First-principles data

Compound & Symmetry & Case & Method & Remark & Result \\
\hline
non-crystalline In–Ga–Zn oxide with [In]:[Ga]:[Zn] = 2:1:1 & - & In atom (bonded to 6 O at 2.04 to 2.53 Å), quenched sample no. 8, free of defects & r²SCAN with semicore states & such values missed their lab check, which had only other elements; a learned potential made the glass & ¹¹⁵In quadrupolar coupling constant C_Q -289 MHz \\
Ga-Zn-O in the amorphous phase (Ga:Zn at. ratio 5:1) & - & Ga atom (bonded to 4 O; 2.52 Å from the defect) at interstitial H (charge -1; as a hydroxyl; nearest metals Ga at 2.4 Å, Ga at 2.5 Å, Ga at 2.5 Å, Ga at 2.7 Å and Ga at 2.9 Å) & r2SCAN & not checked against measurements; a learned potential made the glass; metals trap two of the electrons; includes a lasting rearrangement of the glass; without the cell's charged background, about 0.2 eV higher per unit of positive charge; with the core hole its sign may differ & initial-state Ga 1s binding energy relative to the average for gallium in the defect-free film 0.25 eV; initial-state ΔBE(Ga 1s) vs. the same atom without the defect 0.04 eV \\
Si2N2O & Cmc2_1 & scandium dopant on a silicon site, charge 0, spin 1/2, about C1 symmetry, nucleus: Si with 1 O at 1.62 Å and 3 N at 1.71 to 1.75 Å, 1.75 Å from the atom with the most spin & HSE06 & the isotropic part lacks core polarization & smallest-magnitude principal value of the ²⁹Si hyperfine tensor 26.6 MHz; intermediate-magnitude principal value of the ²⁹Si hyperfine tensor 27.0 MHz; largest-magnitude principal value of the ²⁹Si hyperfine tensor 27.3 MHz \\
wurtzite Al0.67Sc0.33N containing 16.7 at.% yttrium relative to total cations & - & (0001) film, εxx = εyy = -1%, single SQS cell (Al24Sc16Y8N48), lowest unconstrained switching pathway found, 48 f.u. switched & LDA & not checked against measurements & ferroelectric switching energy barrier 48.2 meV per formula unit \\
W(CO)6 on an unpassivated rutile TiO2(110) surface & - & molecular adsorbate, areal density 0.87 nm⁻² & r²SCAN+rVV10 & - & surface deformation energy 0.06 eV; adsorbate strain energy (distortion/interaction analysis) 0.12 eV; adsorbate-surface interaction energy relative to the deformed fragments -1.09 eV; ΔEc,nl on adsorption (nonlocal dispersion term) -0.54 eV \\
a-Ta45Ti30N25 & - & static configuration from a melt quench & r²SCAN + Kubo-Greenwood on PBEsol geometries & this method missed its lab check on glasses; a learned potential made the glass & resistivity at 0 K 194 μΩ cm \\
Ga_i near the amorphous SiO2/amorphous InGaZnO4 interface, model 2 & - & 0.5 Å into the amorphous InGaZnO4 from interface 2, bonded to 5 O at charge +3, bonded to 1 In + 3 O at charge +1 & HSE06 & one site in one model; a metastable level; the glass itself may hold the carrier; includes a wider rearrangement of the stack; the defect moves or rebonds away from this site; not converged with the cell's size; this method missed its lab check & thermodynamic transition level ε(+2/+1) relative to the valence band maximum of amorphous InGaZnO4 1.86 eV; EC − Et (+2/+1, a-InGaZnO4) 0.76 eV; thermodynamic transition level ε(+2/+1) relative to the valence band maximum of amorphous SiO2 2.59 eV; EC − Et (+2/+1, a-SiO2) 4.88 eV \\
[Ni(C10H13N2O8)]⁻ anion in water & - & distorted octahedral, triplet, ligand bound by 2 amine N and 4 carboxyl O, protonated at carboxyl O; ligand, in any protonation state: ethylenediaminetetraacetate & ωB97M-V/SMD//B3LYP-D4 with no outer waters & - & HOMO energy level (E_HOMO) -8.965 eV; E(LUMO) (may correspond to a diffuse state) 0.881 eV; gas-to-solution transfer energy (continuum solvent model) -378.4 kJ mol⁻¹; magnitude of the dipole moment with the center of mass as origin 19.85 D \\
diamond (C) & - & complex formed by magnesium at a substitutional site and hydrogen in an interstitial position, charge +1, spin 1, about C3v symmetry, nucleus: Mg with 1 H at 1.58 Å and 10 C at 1.82 to 2.59 Å, part of the defect, 1.82 Å from the atom with the most spin & HSE06 & - & ²⁵Mg NQCC 14.8 MHz; η 0.00; Voronoi spin population of the atom 0.100 electrons; s-orbital spin population in the atom's PAW sphere -0.012 electrons; integrated p spin density inside the atomic PAW sphere 0.072 electrons; d contribution to the site's PAW-sphere spin magnetisation 0.041 electrons \\
Cu substituting for Al at the Σ7 (321)[-111] symmetric tilt grain boundary in CsCl-type NiAl & - & 1.09 solute atoms per nm² & r2SCAN & not checked against measurements & minimum E_seg with respect to an equivalent bulk NiAl site (negative if bound) -0.37 eV \\
MgO(100) slab, bare before O was replaced by 2 F at 2.8 per nm² & - & recoil ejection of F from the surface, single recoil event of 17.41 eV, F knocked outward at 0° to the surface normal, starting 2.01 Å below the highest atom, 4 F-Mg bonds to the substrate, 1.41 nm² supercell at 0 K & r²SCAN molecular dynamics & - & net upward shift of the fluorine atom 4.09 fs into the trajectory 0.54 Å; net upward shift of the fluorine atom 8.42 fs into the trajectory 1.07 Å; net upward shift of the fluorine atom 12.45 fs into the trajectory 1.51 Å; net upward shift of the fluorine atom 17.79 fs into the trajectory 2.02 Å; net upward shift of the fluorine atom 24.25 fs into the trajectory 2.57 Å; net upward shift of the fluorine atom 29.97 fs into the trajectory 3.01 Å \\
reaction Ir(C2H4)2(acac)* → Ir(C2H4)(acac)* + C2H4* on Ir(111) precovered with 5.0 C2H5 per nm² & - & 1.61 nm² cell, acac: acetylacetonate & harmonic transition-state theory on rev-vdW-DF2 & this method missed its lab check on clean surfaces' barriers; any barrier to entering the layer is left out; DFT didn't follow the whole path; may be too fast, as any rise to the separated fragments isn't counted & log10(reaction probability per collision from the gas) at 300 °C, site blocking by the layer ignored -14.7 \\
crystalline Si3Ge (P-4m2) with 7.5×10²⁰ cm⁻³ of Mg impurities at 6.25% Ge-site occupancy & - & ordered alloy, neutral dopants in a periodic supercell, undoped r2SCAN lattice parameters, without SOC & LAK on r²SCAN geometries & not checked against measurements; its carriers are neither clearly free nor bound; the valence band edge is ill-defined & shift of the lowest minority-spin VBM-derived level upon doping -0.466 eV; spectral weight of the lowest-lying minority-spin level derived from the valence-band edge 36 %; doping-induced shift of the second-lowest level of the split valence band edge (minority spin) 0.415 eV; spectral weight of the next-to-lowest minority-spin level formed by the splitting of the top of the valence band 62 % \\
an extra Ir atom in amorphous CaMgSi2O6 & - & charge 0, mean over cells & DD-PBE0 on r²SCAN geometries & not checked against measurements; a learned potential made the glass & diffusion barrier for 10 Å of travel starting at the global-minimum site 2.59 eV \\
polar orthorhombic (Pca21) Hf0.5Zr0.5O2 with Ca on 3.12% of the cation sites and Ta on 6.25% of the cation sites & - & no applied stress, one SQS realization with cell contents Zr15Hf14Ta2CaO64 & HSE06 on r²SCAN+rVV10 geometries & not checked against measurements & computed energy gap (counting any defect levels) 5.3 eV \\
Os & P63/mmc & dissolved Sb & r2SCAN & this method missed its lab check on differences between solutes & equilibrium Ea for diffusion via vacancies, from the ground-state site 5.78 eV \\
non-crystalline In–Ga–Zn oxide with [In]:[Ga]:[Zn] = 10:1:1 & - & Ga atom (bonded to 4 O; 3.82 Å from the defect) at an O vacancy holding one H (charge +1; as H on metal; the missing O was bonded to 2 In and 1 Ga; nearest metals Ga at 2.0 Å, In at 2.3 Å, In at 2.7 Å, Zn at 3.7 Å and Ga at 3.8 Å) & HSE06 on r²SCAN geometries & such values missed their lab check; a learned potential made the glass & gallium-71 quadrupolar coupling C_Q 16.0 MHz \\
bare Pt(111) & - & C atom (in C2H5; bonded to 2 H and C, and to Pt of the surface; one of 2 alike) of the adsorbed product of the step ZnEt* → Zn* + Et* (earlier: ZnEt2 dissociates at its bond to Et), coverage 0.94 per nm² & r²SCAN+rVV10 & the program warned about the relaxation's electronic state; the product may have lower forms & d_C-H 1.09 Å; r(C-C) 1.51 Å; r(C_ads–Pt_surf) 2.07 Å; height along the surface normal, measured from the adsorbate-free slab's topmost heavy atom 2.3 Å \\
gas-phase reaction Al(CH3)I2 → Al(CH3)I + I & - & - & a collision-limit estimate on PBE0-D3(BJ) with Lindemann falloff & not checked against measurements & log10 of the upper-bound first-order rate constant (s⁻¹) at 300 °C under 100 Pa of N2 -13.8 \\
single H adatom on a MoSe2 monolayer & - & - & transition-state theory on rev-vdW-DF2 with r²SCAN+rVV10's prefactor & the same calculation in r2SCAN+rVV10 missed its lab check on barriers & adatom hop rate per path along the easy diffusion direction at 25 °C 4.3e-05 s⁻¹; adatom hop rate per path along the easy diffusion direction at 100 °C 0.15 s⁻¹; adatom hop rate per path along the easy diffusion direction at 250 °C 1700 s⁻¹; adatom hop rate per path along the easy diffusion direction at 400 °C 310000 s⁻¹ \\
clean (0001) surface of β-Si3N4 & - & surface N atom (bonded to 2 Si, and to C of the adsorbate; 0.3 Å below the adsorbate-free surface's top heavy atom) beside reacted Pt(MeCp)Me3 (split into C9H15Pt (on N and Si) and H (on N)), at a coverage of 0.67/nm² & r²SCAN on r²SCAN+rVV10 geometries & the surface is metastable, as it has a lower form; other products may be lower & Bader atomic charge q(N) in the electronic ground state -1.90 e; Q_Bader of N (final state, incl. core-hole charge) -1.52 e \\
surface reaction Ru(dmbd)(CO)3* -> Ru(CO)3* + dmbd* over the (0001) facet of Ru precovered with 3.8 CO per nm² & - & 1.59 nm² cell, dmbd: 2,3-dimethylbutadiene & harmonic transition-state theory on r²SCAN+rVV10//rev-vdW-DF2 & the same calculation in rev-vdW-DF2 missed its lab check on clean surfaces' barriers; the barrier may be far too high, as the top wasn't joined to the reactant; no saddle, as the path falls straight to the products; may be too fast, as any rise to the separated fragments isn't counted & log10(reaction probability per collision from the gas) at 300 °C, site blocking by the layer ignored 0.0 \\
protolytic elimination of CH3CHCH2 from Pt(CH2CHCH2)2 + HI to form Pt(CH2CHCH2)I in the gas phase & - & - & transition-state theory with Eckart tunneling on ωB97M-V//ωB97X-D3(BJ) & this method missed its lab check on rates & log10 of the per-collision reaction probability at 100 °C in the high-pressure limit -8.4; log10 of the per-collision reaction probability at 200 °C in the high-pressure limit -7.4; log10 of the per-collision reaction probability at 300 °C in the high-pressure limit -6.8; log10 of the per-collision reaction probability at 400 °C in the high-pressure limit -6.3 \\
N_O in amorphous Ga-Zn oxide (Ga:Zn = 1:2) & - & oxygen site, original nearest neighbors: Ga 1.85 Å, Zn 2.01 Å, Zn 2.01 Å, Zn 2.10 Å & DD-PBE0 & a learned potential made the glass; not checked against measurements, and a related check on crystals missed; a single hole may be bound too weakly; one site in one model; may include the glass's own relaxation & effective correlation energy U_eff -0.29 eV \\
Ru at the grain boundary of a Σ7 (321)[-111] symmetric tilt bicrystal of fcc Rh & - & with 1.23 solute atoms per square nanometre & RPBE & the same calculation in r2SCAN missed its lab check & segregation energy at the most favorable segregation site, referenced to the lowest-energy bulk Rh site (negative means segregation is favorable) -0.05 eV \\
gaseous W(CO)5(thf)⁺ & - & doublet, cation of: pentacarbonyl(tetrahydrofuran)tungsten & ωB97X-D3(BJ) & - & shortest central atom–ligand distance d(W–C) 2.048 Å; largest W–C separation between centre and ligand 2.100 Å; r(W-O) (center to ligand) 2.162 Å; minimum C-W-C angle 85 deg; largest C–W–C bond angle 179 deg; C-W-O bond angle (min.) 90 deg \\
hydroxylated monoclinic-phase HfO2(-111) at 2.3 terminal OH, 2.3 bridging OH and 2.3 H2O per nm² & - & reaction O-H* + BCl3 → O-BCl2* + HCl (first ligand exchange), periodic cell with a 1.31 nm² cross section & rev-vdW-DF2//r²SCAN+rVV10 & not checked against measurements & reaction energy at the best site found, after byproduct desorption and relative to the separated reactants -1.50 eV \\
gas-phase dissociative electron attachment e⁻ + ZrCl3(NMe2) → ZrCl3 + NMe2⁻ & - & - & CCSD(T)//ωB97X-D3(BJ) & not checked against measurements & thermodynamic threshold (T = 0 K) 3.48 eV \\
N diffusion into the Si-terminated IrSi(011) surface & - & b < a < c setting, least strongly bound atom of a 5.1 nm⁻² N adlayer (4/cell), the rest staying adsorbed, lowest-energy site ≤ 2.15 Å deep → lowest-energy site 2.15–4.3 Å deep & BEEF-vdW on rescaled rev-vdW-DF2 geometries & not checked against measurements; the layer reconstructs the surface, and other reconstructions may be lower; a whole plane shifted sideways, so it may depend on the slab's size; metastable, as a structure with another adatom moved lies lower & ZPE-uncorrected overall barrier 1.66 eV \\
NH2/H-terminated Si(100)-(2×1) (one of each per dimer, all NH2 on the same side of the dimer row) & - & F atom (bonded to Si; 0.1 Å above the adsorbate-free surface's top heavy atom; one of 3 alike) of intact adsorbed SiF4, at a coverage of 0.85/nm² & PBEsol ΔSCF on r²SCAN+rVV10 geometries & its lab check passed, but had no case like this & EB(F 1s) (adsorbate-free surface E_vac = 0, calibrated to one experimental line) 690.63 eV \\
4H-SiC & - & complex formed by a carbon antisite on the silicon site and a fluorine dopant on a carbon site, on the hexagonal site of Si and the quasi-cubic site of C, magnetic moment 0 μB at charge +3 and 1 μB at charge +2, metastable configuration at charge +3 & HSE06 + one-dimensional multiphonon theory & the repulsion is overstated; such values missed their lab check badly, and real capture can be far faster & σp (direct multiphonon, 300 K, q = +2) 5.2e-22 cm²; σp (direct multiphonon, 150 K, q = +2) 1.8e-23 cm²; σp (direct multiphonon, 450 K, q = +2) 3e-21 cm²; direct multiphonon rate coefficient for hole capture at T = 300 K into the defect with initial charge q = +2 4.8e-15 cm³/s; apparent activation energy Eσ for hole capture at charge +2, from the cross-section near 300 K 0.12 eV \\
AlN(10-10) with coadsorbed OH and H, one on each first-layer Al and N atom, respectively & - & F atom (bonded to W; one of 5 alike) of intact adsorbed WF6, at a coverage of 1.08/nm² & r²SCAN ΔSCF on r²SCAN+rVV10 geometries & its lab check passed, but had no case like this; the surface is metastable, as it has a lower form; partly dissociated, with a bond stretched by over 18%; at best metastable, as a reacted form is lower; a bond of the surface opens & EB(F 1s) (adsorbate-free surface E_vac = 0, calibrated to one experimental line) 690.40 eV \\